Within DFT-PBE, a (11-20)-oriented Cs6O2ICl surface (P-6m2, hexagonal) (film thickness 16.2 Å) is found to have an electron affinity of 1.13 eV.
Within HSE06@PBE, monoclinic hafnium dioxide (P21/c, monoclinic) is found to have a calculated widest DOS gap near the Fermi level E_F of 5.879 eV and a calculated energy separation between the highest filled and lowest empty states of 5.879 eV. When HfO2 (P21/c) is measured, the band gap is 5.8 eV (monoclinic).
Within PW91, the (10-10) surface of TiCrSb2 (P-3m1) (14.0 Å film) is found to have a DOS near E_F (about ±0.2 eV) of 0.549 states/eV per atom, an electron spin polarization in an energy window around E_F of -6.76 % and a maximum site-projected spin moment of 3.067 μB.
Within DFT-r2SCAN, a substitutional La dopant (La_Pa) in face-centered cubic protactinium metal (on 1 of 27 sublattice sites) is found to have a unit-cell edge length a of 4.660 angstrom, an average of the 12 shortest interatomic distances from the doping site of 3.306 angstrom and a ΔV_atom/V_atom of 0.580 %.
Within DFT-PBE, the (001) surface of α-Sn (Fd-3m) (11.4 Å film, hydrogen-capped) is found to have a surface energy referenced to the bulk and molecular H2 of 0.665 J/m2.
Within PBEsol+D3, a (11-20)-oriented CdZn2SSe2 surface (P3m1, trigonal) (film thickness 4.0 Å) (remark: doubtful: it includes the strain energy of another functional's geometry) is found to have a surface energy σ of 0.60 J/m2.
A 2D form of 3R-tantalum(IV) sulfide (1 layer thick) was studied in r2SCAN+D3(BJ), where its heat of formation equals -1.17 eV per atom.
Within DFT-PBEsol, CaZnCu4 (P-6m2, hexagonal) is found to have a DOS near E_F (about ±0.4 eV) of 0.416 states/eV per atom.
Within DFT-r2SCAN, a neutral Na-site vacancy (V_Na) in NaZnAs (P4/nmm, tetragonal) (24-atom supercell) is found to have an average outward relaxation of the first-neighbor shell around the defect of -0.045 angstrom and a maximum atomic displacement in the host lattice of 0.100 angstrom.
Ag2InGaS4 (I-4, tetragonal) was studied in DFT-PBEsol, where its calculated widest DOS gap near the Fermi level E_F equals 0.502 eV and its calculated energy separation between the highest filled and lowest empty states equals 0.502 eV.
Within DFT-PBE, ordered In0.6Ga0.4 (I4/mmm, tetragonal) is found to have an atomic volume of 24.1 Å^3/atom.
a (010)-oriented PbHfS3 surface (Pnma, orthorhombic) (film thickness 7.6 Å) was studied in DFT-HSE06, where its E_vac − E_VBM equals 6.84 eV.
A P-for-C substitution (P_C) (site 2 of 5) in SiC (carborundum) (P3m1, trigonal) (on 1 of 20 sublattice sites) was studied in DFT-PBEsol, where its calculated widest DOS gap near the Fermi level E_F equals 0.751 eV and its calculated energy separation between the highest filled and lowest empty states equals 0.000 eV. When undoped SiC (8H, P63mc) is measured, the band gap is 2.86 eV (indirect, exciton gap).
chalcopyrite CdSnAs2 (I-42d) was studied in rSCAN, where its calculated energy separation between the highest filled and lowest empty states equals 0.023 eV.
A (001) slab of galena (lead sulphide) (film thickness 9.0 Å) was studied in r2SCAN+rVV10, where its E_vac − E_VBM equals 4.59 eV. Experiment gives PbS (Fm-3m) an ionisation energy of 5 eV (photoemission threshold).
A 2D form of ordered SnS1.5Se0.5 (Pm, monoclinic) (3 monolayers) was studied in PBE+D3(BJ) (remark: doubtful), where its electron affinity equals 5.13 eV.
Within DFT-PBE, TiVAl2O6 (R-3, rhombohedral) is found to have a maximum site-projected spin moment of 1.778 μB.
Cu3Sn (P63/mmc, hexagonal) was studied in DFT-PBEsol, where its DOS near E_F (about ±0.4 eV) equals 0.277 states/eV per atom.
Within DFT-PBEsol, HfGe2TiO8 (I-4, tetragonal) is found to have a shear modulus (VRH average) of 79.00 GPa, an isotropic Young's modulus in the Voigt–Reuss–Hill (VRH) scheme of 212.0 GPa, a c11 of 433.8 GPa, a c12 of 178.4 GPa, a c13 of 133.1 GPa and a c33 of 300.4 GPa.
Si3C2Ge (Imm2) was studied in SCAN, where its DOS near E_F (about ±0.4 eV) equals 0.123 states/eV per atom.
A 2D form of MoReS4 (C2/m, monoclinic) (2 monolayers) was studied in DFT-PBE, where its work function equals 4.42 eV.
Within DFT-PBE, a (11-20)-oriented TaSiC2 surface (P3m1, trigonal) (film thickness 9.7 Å) is found to have a DOS near E_F (about ±0.2 eV) of 0.310 states/eV per atom.
Neutral antisite Mo on the Te sublattice (Mo_Te) (next to 3 Mo) in ordered W0.5Mo0.5Te2 (P-6m2, hexagonal) (24-atom supercell) was studied in rev-vdW-DF2, where its average outward relaxation of the first-neighbor shell around the defect equals -0.155 angstrom and its maximum atomic displacement in the host lattice equals 0.158 angstrom.
Within DFT-PBE, ordered Mg2Si0.5Ge0.5 (P4/mmm, tetragonal) is found to have a B_0 of 52 GPa.